First-principles data

When a Ni (001) coating on HfGeO4 (001) (scheelite structure) is calculated with r²SCAN+rVV10, the interfacial distance is 1.53 Å. We ran r²SCAN+rVV10 on a t-ZrO2 (001)/rhombohedral NiCl2 (0001) junction and found that its W_sep is 0.229 J m-2, its d_min (film–substrate) is 3.10 Å and its interface dipole is 0.0847 eV. We ran r²SCAN+rVV10 on an orthorhombic Ag2O3 (010)/eulytine-type Bi4Ge3O12 (100) junction and found that its W_sep is 1.29 J m-2, its d_min (film–substrate) is 1.89 Å and its interface dipole is 0.426 eV. When In0.125Ga0.875As0.1875Sb0.8125/In0.25Al0.5625Ga0.1875As0.25Sb0.75 on GaSb(001) is calculated with HSE06+SOC, the electron barrier from the first layer into the second layer is 0.440 eV, the hole barrier from the first layer into the second layer is 0.286 eV, the calculated bandgap of the first layer is 0.355 eV and the calculated bandgap of the second layer is 1.08 eV. When a Ta (110) coating on ZrO2 (110) (polar orthorhombic hafnia structure) is calculated with r²SCAN+rVV10 with HSE06 band edges, the n-type Schottky barrier height is 1.35 eV. We ran r²SCAN+rVV10 with HSE06 band edges on a PdSe2/PtTe2 heterobilayer and found that its electron barrier from the bottom layer into the top layer is 0.286 eV. When an InAs/In0.5Al0.5As0.75Sb0.25 heterostructure, (001) orientation, at the in-plane lattice constant of AlSb is calculated with HSE06+SOC, the electron barrier from the first layer into the second layer is 0.657 eV, the hole barrier from the first layer into the second layer is -0.0421 eV, the calculated bandgap of the first layer is 0.175 eV and the calculated bandgap of the second layer is 0.791 eV. When Y3CuGeS7(10-12) in P6_3, No. 173 is calculated with r2SCAN, the specific surface energy is 0.8 J m-2. When a hexagonal ScB2 (0001)/hexagonal GaN (10-10) junction, coincidence cell 2 is calculated with r²SCAN+rVV10 (remark: this method failed a lab check: work of separation), the W_sep is 3.36 J m-2. We ran r²SCAN+rVV10 with HSE06 band edges on Fm-3m Au(111) on R-3 ZnPdF6(0001) (remark: this method failed a lab check: a barrier's change between two metals on one substrate) and found that its n-type Schottky barrier height is 0.785 eV and its p-type Schottky barrier height is 3.12 eV. When a cubic YB12 (100)/4H SiC (11-20) Schottky contact is calculated with r²SCAN+rVV10 with HSE06 band edges (remark: this method failed a lab check: a barrier's change between two metals on one substrate), the n-type Schottky barrier height is 1.66 eV and the p-type Schottky barrier height is 1.48 eV. We ran r²SCAN+rVV10 with HSE06 band edges on a face-centered cubic Pt (100)/orthorhombic Zn2SnO4 (001) [spinel (100)] Schottky contact (remark: this method failed a lab check: a barrier's change between two metals on one substrate) and found that its n-type Schottky barrier height is 0.655 eV and its p-type Schottky barrier height is 2.16 eV. When a cubic Nb3Al2C (110)/tetragonal MnF2 (110) Schottky contact is calculated with r²SCAN+rVV10 with HSE06 band edges (remark: this method failed a lab check: a barrier's change between two metals on one substrate), the n-type Schottky barrier height is 1.68 eV and the p-type Schottky barrier height is 3.14 eV. When P6/mmm MgB2(0001) on P63/mmc Hf(0001) is calculated with r²SCAN+rVV10, the W_sep is 6.95 J m-2, the d_min (film–substrate) is 2.41 Å and the junction contact potential is 1.05 eV. We ran r2SCAN on In3Sn4O12 in R3, No. 146 and found that its in-plane strain for the best simple symmetry-conserving match to (111)-oriented SrTiO3 is 0.2 %. We ran PBEsol on Ti3P(112) in Cmcm, No. 63 and found that its electron work function is 4.0 eV. When an InGaAs (12.5% In)/InP heterostructure, (001) orientation, at the in-plane lattice constant of In0.5Ga0.5As is calculated with HSE06+SOC, the electron barrier from the first layer into the second layer is 0.183 eV, the hole barrier from the first layer into the second layer is 0.554 eV, the calculated bandgap of the first layer is 0.657 eV and the calculated bandgap of the second layer is 1.39 eV. We ran r2SCAN on a Pd2Si/BP (001) Schottky junction and found that its specific interface energy γ_i is 1.06 J m-2. We ran r²SCAN+rVV10 with HSE06 band edges on the hexagonal BN (0001)/B1 MgO (100) interface and found that its hole barrier from the film into the substrate is -0.223 eV and its electron barrier from the substrate into the film is -1.40 eV. When R-3m Ba3As2O8(01-12) on Pnma CsPbBr3(010) is calculated with r²SCAN+rVV10, the W_sep is 0.570 J m-2, the d_min (film–substrate) is 2.43 Å and the interface dipole is -1.96 eV. We ran r²SCAN+rVV10 on the NbS2/1L-SnO contact and found that its ideal work of separation (unrelaxed) is 0.279 J m-2, its interlayer distance is 3.32 Å, its work function Φ of the contact is 6.30 eV and its vacuum level (VL) shift due to the added sheet is -0.925 eV. We ran r²SCAN+rVV10 on a hexagonal Co (0001)/cubic Si (111) junction (remark: this method failed a lab check: work of separation) and found that its W_sep is 3.50 J m-2. When a HfS2/TeO2 heterobilayer is calculated with r²SCAN+rVV10 with HSE06 band edges (remark: this method failed a lab check: barrier for holes), the hole barrier from the bottom layer into the top layer is 0.277 eV. Experiment gives ErPt2 (Fd-3m) a saturation moment per atom of 2.49 μB. When ErPt2 Laves phase is calculated with r2SCAN (remark: 4f moments left out), the net magnetization is 0.0 μB/atom.